Calculated properties

AuCu4 (Immm, orthorhombic), neutral Au_Cu center (next to 1 Au and 11 Cu), copper-rich, 35 atoms/cell by DFT-HSE06 (remark: doubtful: it includes the strain energy of another functional's geometry) => formation energy 0.08 eV
(010)-oriented AlCu3Ti2 surface (Cmmm, orthorhombic), 12.7 Å thick by TASK => net magnetization 0.36 μ_B/atom
GaInN4Sc2 (Pmmm, orthorhombic), As_N center (next to 2 Ga and 4 Sc), 1/16 substitution by DFT-HSE06 (remark: doubtful: it includes the strain energy of another functional's geometry) => energy of substitution 4.45 eV
Al4CuNiRu2 (Cm, monoclinic), Pt_Ni center, 1/4 substitution by DFT-HSE06 (remark: doubtful: it includes the strain energy of another functional's geometry) => energy of substitution -0.97 eV
Cr3Hf2Ir (P63/mmc, hexagonal), Ti_Hf center, 8.33% Ti-doped by DFT-HSE06 => DOS near E_F (about ±0.4 eV) 0.649 states/eV per atom
Ba2HfO6Sc (Fm-3m, cubic), neutral V_O center, 30-atom supercell by DFT-PBEsol => DOS near E_F (about ±0.4 eV) 0.485 states/eV per atom
GePt2 (I4/mmm, tetragonal) by HSE03 => DOS near E_F (about ±0.4 eV) 0.240 states/eV per atom
Al3As8B4In (Cm, monoclinic), O_As center (site 7 of 8), 1/24 substitution by DFT-r2SCAN => length of lattice vector a 6.360 Å, lattice parameter b 3.668 Å, unit-cell edge length c 25.11 Å, mean shortest interatomic distance from the doping site 1.427 Å, relative change in mean atomic volume -3.168 %
MnS3Zr (P21/m, monoclinic) by DFT (LDA) => net magnetization 0.95 μ_B/atom
LiSrBi (Pnma), (100) surface, 4.0 Å film by HSE06+BSE => exciton binding energy (lowest direct state) 0.682 eV, energy of the first bright exciton 0.609 eV
CInNSi (P3m1, trigonal) by MACE-MPA-0+D3(BJ) (machine-learned potential) => atomic volume 12.5 Å3/atom
MgAg3Ga3 (R-3) by DFT-PBEsol => atomic volume 18.8 Å3/atom
B2 VRu (Pm-3m), Pb substituting for V, 1 in 16 by DFT-PBEsol => energy of substitution 1.91 eV
Sn4Si9C (Cm) by DFT (LDA) (remark: doubtful: it includes the strain energy of another functional's geometry) => formation energy 0.24 eV per atom
IrSc6Te2 (P31m, trigonal) by DFT-HSE06 => DOS near E_F (about ±0.4 eV) 0.748 states/eV per atom
LiTe2Ti (P-3m1, trigonal) by DFT-r2SCAN => formation energy -0.99 eV per atom
K2NiBr5 (P4/mmm), S substituting for Br (5-fold site), 1 in 20 by DFT-PBEsol => DOS near E_F (about ±0.4 eV) 0.291 states/eV per atom, electron spin polarization in an energy window around E_F -18.24 %, maximum spin magnetic moment on a single atom 0.450 μ_B
SiTa3 (I-4, tetragonal) by r2SCAN+SOC (remark: doubtful: it includes the strain energy of another functional's geometry) => formation energy -0.47 eV per atom [experiment: SiTa3 (P42/n): formation enthalpy = -154 kJ/mol (298 K)]
(110)-oriented Al3Y4Zn surface (P4/mmm, tetragonal), 10.0 Å thick by DFT-r2SCAN => calculated band gap 0.00 eV
ordered W0.75Mo0.25Si2 (Cmmm, orthorhombic), neutral O_i center, 24-atom supercell by LAK => DOS near E_F (about ±0.4 eV) 0.130 states/eV per atom
C5Ti8 (R-3m, rhombohedral), Ir_Ti center (3-fold site), 1/16 substitution by MS1 (remark: doubtful: it includes the strain energy of another functional's geometry) => energy of substitution 1.07 eV
LaCrS3 (Pnma), (010) surface, 3.8 Å film by DFT-HSE06 => net magnetization 0.60 μ_B/atom
HgO (P3221), Pb substituting for Hg, 1 in 12 by MS-B86bl (remark: doubtful: it includes the strain energy of another functional's geometry) => energy of substitution -1.07 eV
Cu3NiTe4 (P-43m, cubic) by MACE-MPA-0 (machine-learned potential) => bulk modulus K 18 GPa